compound, symmetry, case, measured, theory, remark, result
Li4CaCdSn2 intermetallic, R-3m, -, -, DFT-PBE, -, formation energy from the elements -0.40 eV atom⁻¹
Sn2GeSiO8, Cmm2, ε_biax = +1.5% in the (010) plane, -, MACE-MPA-0 (machine-learned potential), -, cell volume per atom 10.9 Å³ per atom
FePd2Pt intermetallic, Pmmm, -, -, EAM (force field), -, incompressibility 227 GPa
HfTiS4, P-3m1, +2.4% uniaxial strain along [0001], -, LDA (VWN), doubtful: the gap is so narrow that the bands may be crossed or inverted, theoretical bandgap 0.14 eV
Fe3Co, Cmmm, +1.5% uniaxial strain along [001], unstrained Fe3Co (phase not stated): saturation moment per atom = 2.5 μB (approximate peak value of Fe-Co alloys near this composition), LDA (VWN), -, total magnetic moment per atom 2.05 Bohr magnetons per atom
potassium sodium chromium selenide KNaCr2Se4, C2/m, ferromagnetic configuration, -, vdW-DF-cx, doubtful, m_e* 0.39 m_0
ZrNbN2, P-6m2, +0.5% biaxial strain in the (0001) plane, -, optB88-vdW, -, theoretical bandgap 0.00 eV
PtNiSi2, Pmn21, -2.4% biaxial strain in the (010) plane, -, DFT-PBEsol, -, density of states N(E) averaged over approximately E_F ± 0.2 eV 0.283 states/eV per atom
hafnium titanium oxide Hf2TiO6, P-3m1, in the unit cell of Hf2ZrO6, -, DFT (r2SCAN), -, "theoretical direct gap E_g,dir 2.193 eV"
GeS, Fm-3m, in the unit cell of GeSe, "unstrained GeS (phase not stated): band gap = 1.65 eV (indirect, bulk)", hybrid DFT (HSE06), -, theoretical bandgap 0.70 eV
barium ruthenium niobium oxide Ba2RuNbO6, P4/mmm, -, -, SevenNet-l3i5 (machine-learned potential), -, Hill shear modulus 74.30 GPa; modulus of elasticity (Hill average) 192.7 GPa; elastic stiffness coefficient c11 283.2 GPa; elastic stiffness coefficient c12 108.5 GPa; elastic stiffness coefficient c13 99.71 GPa; elastic stiffness coefficient c33 245.5 GPa
indium gallium aluminum antimonide In2GaAlSb4, R3m, "-1.5% [11-20] uniaxial strain, lateral dimensions fixed", -, DFT-PBE, -, nearest-neighbor distance averaged over all atoms 2.728 Å; shortest Sb–neighbor distance in the first coordination shell 2.685 Å; distance from Sb to its farthest first-shell neighbor 2.862 Å
CuSeO4, Cmcm, -, -, DFT-PBEsol, -, total magnetic moment per atom 0.17 Bohr magnetons per atom
HgSnSTe, P4/mmm, at p = 1.5 GPa, -, DFT-PBE, -, "a-axis lattice constant 4.113 Å; c 6.268 Å; volumetric mass density 7.500 g/cm^3; nearest-neighbor distance averaged over all atoms 2.909 Å; ⟨d_NN⟩ (Hg site, 6-fold coordination) 2.984 Å"
tungsten cobalt nickel silicide WCoNiSi6, P3m1, at p = 2.5 GPa, -, PET-OMat-S (machine-learned potential), -, cell volume per atom 13.8 Å³ per atom
zirconium aluminum carbide Zr5Al2C3, R-3m, -, -, DFT-PBEsol, -, formation energy from the elements -0.77 eV atom⁻¹